Computed values

Within AM05, Ga2Al3N5 (Imm2) (+6.75% shear strain between [001] and [100]) (remark: doubtful) is found to have an electron effective mass m* of 0.37 m_0.
Within SOGGA, C22H24S2 (P-1) (remark: doubtful) is found to have an electron effective mass m* of 4.55 m_0.
Within r2SCAN, CaSbSr (I4/mmm) (remark: doubtful) is found to have an electron effective mass m* of 0.61 m_0.
O3SiSr (Pm-3m) (-1.5% biaxial strain in the (001) plane) was studied in PBEsol, where its electron effective mass m* equals 0.34 m_0.
Within PBEsol, AgAl2CuS4 (I-42m) is found to have an electron effective mass m* of 0.21 m_0.
chalcopyrite As2CdSi (-2.25% biaxial strain in the (100) plane) was studied in TASK, where its electron effective mass m* equals 0.25 m_0.
C16H6S6 (C2/c) (at 1.5 GPa) was studied in r²SCAN+D3(BJ) (remark: doubtful), where its electron effective mass m* equals 2.42 m_0.
orthorhombic FeS2 (+1.2% uniaxial strain along [010]) was studied in PBEsol, where its electron effective mass m* equals 1.47 m_0.
Within PBEsol+SOC, La2MoO6 (I-42m) (remark: doubtful) is found to have an electron effective mass m* of 1.99 m_0.
Within r2SCAN, C4H5N2O3P (P2_1/c) (at 2 GPa) is found to have an electron effective mass m* of 2.20 m_0.
Within PBEsol, Lu2Se3 (R-3) is found to have an electron effective mass m* of 0.57 m_0.
MgO3Ti (P4mm) was studied in r²SCAN+D3(BJ) (remark: doubtful), where its electron effective mass m* equals 1.02 m_0.
Within PBEsol, Cl2CsHgNO3 (P6_3/mmc) (+1% biaxial strain in the (10-10) plane) is found to have an electron effective mass m* of 1.01 m_0.
Ge2H12B2N2 (P21/c) (at 1 GPa) was studied in r²SCAN+rVV10, where its electron effective mass m* equals 0.62 m_0.
Within rVV10, F3GeH (P6_3) (at 8 GPa) (remark: doubtful: two programs disagree under rVV10) is found to have an electron effective mass m* of 2.85 m_0.
C3Cl3N3 (C2/c) (at 4 GPa) was studied in LDA, where its electron effective mass m* equals 2.04 m_0.
C6H6IAs (P21/m) was studied in HISS, where its electron effective mass m* equals 1.29 m_0.
Within TM, NaO3U (Pm-3m) (remark: doubtful) is found to have an electron effective mass m* of 1.34 m_0.
AlCsSe2 (C2/c) was studied in HSE06, where its electron effective mass m* equals 0.28 m_0.
Within PBEsol, Na2O4RbTc (I-4) is found to have an electron effective mass m* of 2.75 m_0.
CsGeS5Ta (P-1) (at 1 GPa) was studied in PBEsol (remark: doubtful), where its electron effective mass m* equals 0.37 m_0.
Yb4As2O (I4/mmm) was studied in PBEsol, where its electron effective mass m* equals 0.16 m_0.
Within HSE06, scheelite-type SrMoO4 (I41/a) is found to have an electron effective mass m* of 2.15 m_0.
C3LuY3 (Cc) was studied in PBEsol, where its electron effective mass m* equals 0.13 m_0.
Within SCAN, CsHS (P2_1/m) is found to have an electron effective mass m* of 0.40 m_0.
NO2Tl (P3_121) (-2.4% biaxial strain in the (0001) plane) was studied in PBEsol, where its electron effective mass m* equals 0.89 m_0.
Within r2SCAN, O2Ti(B) is found to have an electron effective mass m* of 2.11 m_0. As measured, TiO2 (anatase, I41/amd) has an electron mass of 1 m_e (single crystal).
Within r²SCAN+D3(BJ), C2H2N2Se (Pnma) is found to have an electron effective mass m* of 1.63 m_0.
Ca3SeO6 (R-3) was studied in r²SCAN+rVV10 (remark: doubtful), where its electron effective mass m* equals 0.69 m_0.
Within HSE06, Ag2Br4KRb5 (C2/m) (-0.75% uniaxial strain along [100]) is found to have an electron effective mass m* of 0.62 m_0.
NOP (I2_12_12_1) was studied in HSE06, where its electron effective mass m* equals 0.78 m_0.
BaNiTe2O8 (R-3) was studied in LAK, where its electron effective mass m* equals 0.45 m_0.